{"compound": "perovskite CaTiO3:Ce (1 Ce_Ti per 8 f.u.)", "system": "fully relaxed, space group P1", "method": "r2SCAN+rVV10", "remark": "not checked against measurements", "mean bond distance around Ca [Å]": 2.444, "minimum first-shell bond length R_min of Ca [Å]": 2.296, "effective coordination number (ECoN) of Ca": 7.1, "maximum displacement of calcium atoms from their ideal sites [Å]": 0.34, "mean bond distance around Ti [Å]": 1.945, "minimum first-shell bond length R_min of Ti [Å]": 1.858}
{"compound": "rocksalt CaO with 1 Ca replaced by Be in a supercell of 16 formula units", "system": "sp. gr. R3m, zero applied stress", "method": "r2SCAN+rVV10", "remark": "not checked against measurements", "mean bond distance around Ca [Å]": 2.376, "minimum first-shell bond length R_min of Ca [Å]": 2.220, "effective coordination number (ECoN) of Ca": 5.8, "maximum displacement of calcium atoms from their ideal sites [Å]": 0.14, "mean bond distance around Be [Å]": 1.624, "minimum first-shell bond length R_min of Be [Å]": 1.624}